Calculated properties

crystal	symmetry	experiment	theory	formation energy [eV atom⁻¹]
Rb2TlSbI6	R3	-	DFT (r2SCAN)	-0.99
Ni7Te3	I4/mmm	-	r²SCAN+rVV10	0.01
LaPtAl	Pnma	-	DFT (PBEsol)	-1.03
C14 SrMg2	P63/mmc	formation enthalpy = -21.3 kJ/mol (Laves phase)	DFT (r2SCAN)	-0.11
PbLuAgS3	Cmcm	-	rev-vdW-DF2	-1.05
copper(II) hexafluorotitanate	P-1	-	DFT (PBE)	-2.67
Gd5Pd2	C2/c	-	DFT (r2SCAN)	-0.49
CaLaNiO4	I4mm	-	DFT (r2SCAN)	-2.66
BaAg2SiS4	I222	-	r²SCAN+rVV10	-1.07
Cs3Co2O5	C2/m	-	r²SCAN+U	-1.36
MnPdO4	P21/c	-	r²SCAN+U+rVV10	-1.17
CuZrF6	I4/m	-	DFT (r2SCAN)	-3.17
RbRu2O5Cl	Cm	-	r²SCAN+rVV10	-1.23
copper hydroxide fluoride	Pna21	-	DFT (r2SCAN)	-1.26
Eu2YbAs2	R-3	-	DFT (r2SCAN)	-1.36
KLaPdO3	C2/m	-	DFT (r2SCAN)	-2.19
ferric phosphate	Pnma	FePO4 (phase not stated): formation enthalpy = -1297 kJ/mol	DFT (r2SCAN)	-2.08
LaEuIr4	F-43m	-	DFT (r2SCAN)	-0.68
MnFeGaSe4	I-4	-	r²SCAN+rVV10	-0.62
CsBaBiPoO6	F-43m	-	hybrid DFT (HSE06)	-1.36
ordered Hf0.5Zr0.5S2	P2/m	-	r²SCAN+rVV10	-1.80
ordered Cs0.5Li0.5N3	P4/m	-	DFT (r2SCAN)	-0.15
PtCu2Au2	I4/mmm	-	DFT (r2SCAN)	-0.11
Ba3Hf2SnO9	P-3m1	-	r²SCANh	-3.29
silver orthovanadate	R3m	-	DFT (r2SCAN)	-1.23
Li2SrAs2	P21/m	-	r²SCAN+rVV10	-0.95
LuCu5S4	P21/m	-	DFT (PBE)	-0.58
Co3Ge2	C2/m	-	DFT (r2SCAN)	0.22
AuBi2I	P-3m1	-	DFT (r2SCAN)	-0.15
LiIn2F7	Cmme	-	DFT (r2SCAN)	-2.86
Li3SrMnN3	R-3	-	DFT (r2SCAN)	-0.76
Sr2CoSbO6	P21/c	-	DFT (r2SCAN)	-2.23